Simulation summary

crystal; space group; system; theory; result
RuBe8Ge7P16; P-4; -; r2SCANh; theoretical bandgap energy 1.1 eV
Co3FeCe4Si4; P-42m; -; r2SCAN; magnetic moment 0.2 μ_B/atom
WVBiO7; P-1; -; r2SCAN+rVV10; "mass density 7.20 g/cm3; decomposition energy (negative if stable) 46 meV/atom; cohesive energy (E_coh) 5.77 eV/atom"
Cr2BaRb2O8; R-3m; -; r2SCAN+rVV10; "shear modulus 20 GPa; elastic modulus 53 GPa"
Co2LiO4; Imma; -; r2SCAN+U; "mass density 4.95 g/cm3; decomposition energy (negative if stable) 9 meV/atom"
Y6Ge5Te; Cmcm; -; r2SCAN; "mass density 5.94 g/cm3; decomposition energy (negative if stable) 51 meV/atom; cohesive energy (E_coh) 4.94 eV/atom; D(EF) 0.48 per eV per atom"
PtNi2Hf; P4/mmm; (100) surface, spin-restricted; r2SCAN; surface energy γ 2.4 J m-2
half-Heusler NiZrGe; F-43m; temperature: 300, doping: 20; a constant relaxation time in r2SCAN with spin-orbit coupling; "n-type Seebeck coefficient S (CRTA, n = 10²⁰ cm⁻³, T = 300 K) -199 μV/K; Seebeck coefficient at 300 K and a hole concentration of 10²⁰ cm⁻³ in the constant relaxation time approximation 235 μV/K"
VNb10CrAsTe15; Pm; -; r2SCAN; bulk elastic modulus 58 GPa
AlNi6V3; P21/m; (001) surface; r2SCAN; surface energy γ 2.6 J m-2
Ga4As2O9; Pmna; -; r2SCAN; "mass density 5.24 g/cm3; decomposition energy (negative if stable) 41 meV/atom; cohesive energy (E_coh) 4.62 eV/atom"
Mn3Co20B6; Fm-3m; -; r2SCAN; minimum site-exchange energy of two unlike atoms 0.04 eV
CuMnS2; Pna21; (010) surface; r2SCAN; surface energy γ 0.5 J m-2
W7Ti2N10; P4/mmm; -; r2SCAN; magnetic moment 0.0 μ_B/atom
Rb5SiO4(OH); C2/m; -; r2SCAN; "mass density 3.90 g/cm3; decomposition energy (negative if stable) -9 meV/atom; cohesive energy (E_coh) 4.05 eV/atom"
Ti2ScN2; Immm; -; r2SCAN; bulk elastic modulus 181 GPa